a C dangling bond (backed by three C, a C on a Si site of the top layer) with added CH3 near the interface of SiO2 on the polar faces of 4H-SiC (model 4) (distance from interface 1 1.1 Å, within 4H-SiC, (0001) Si-face in contact with SiO$_{2}$) was studied in HISS (remark: one site in one model; shallow levels aren't counted; a lower structure may be missing; its depth differs with its charge), where its stable charge state across the 4H-SiC band gap equals 0.00 e.